Calculated properties

collision-limit rate theory on PBE0-D3(BJ)//ωB97X-D3(BJ) gives the insertion channel of the gas-phase SiCl2 + HfI4 reaction leading to Hf(SiCl2I)I3 (remark: the same calculation in ωB97M-V missed its lab check on rates; no saddle was found, and the real rate may be far lower; may be far slower at low pressure; the bond is only partly broken in the product) a log10 k∞ at 100 °C (upper limit, k∞ in cm³ molecule⁻¹ s⁻¹) of -9.6, a log10 k∞ at 200 °C (upper limit, k∞ in cm³ molecule⁻¹ s⁻¹) of -9.6, a log10 k∞ at 300 °C (upper limit, k∞ in cm³ molecule⁻¹ s⁻¹) of -9.5 and a log10 k∞ at 400 °C (upper limit, k∞ in cm³ molecule⁻¹ s⁻¹) of -9.5. collision-limit rate theory on CCSD(T)//ωB97X-D3(BJ) predicts that the homogeneous gas reaction in which ScCl3 and AlH(CH3)2 swap ligands to yield ScHCl2 and Al(CH3)2Cl (remark: not checked against measurements; no saddle was found, and the real rate may be far lower; the pair may be trapped as a complex) has a log10 k∞ at 100 °C (upper limit, k∞ in cm³ molecule⁻¹ s⁻¹) of -16.1, a log10 k∞ at 200 °C (upper limit, k∞ in cm³ molecule⁻¹ s⁻¹) of -14.5, a log10 k∞ at 300 °C (upper limit, k∞ in cm³ molecule⁻¹ s⁻¹) of -13.4 and a log10 k∞ at 400 °C (upper limit, k∞ in cm³ molecule⁻¹ s⁻¹) of -12.6.